Simulation summary

1. In3PdCa4 (P4/mmm): r²SCAN perceptual lightness L* 83, CIE a* 4, CIELAB b* 13, chroma (C*_ab) 13
2. Ge3Te4 (C2/m): r2SCAN+rVV10 mean Bader charge on germanium atoms 0.43 e, mean Bader charge on tellurium atoms -0.32 e
3. Mo4LaNa5O16 (I4_1/a): r²SCAN enthalpy of formation -2.42 eV per atom
4. Cr6ScSi6 (P6/mmm): r²SCAN number of electrons in occupied 3d states per Sc atom 2.0, centre of gravity of the occupied Sc 3d states with respect to the Fermi energy -2.58 eV, number of electrons in occupied 3d states per Cr atom 5.3, centre of gravity of the occupied Cr 3d states with respect to the Fermi energy -2.36 eV, number of electrons in occupied 3p states per Si atom 2.8, centre of gravity of the occupied Si 3p states with respect to the Fermi energy -4.01 eV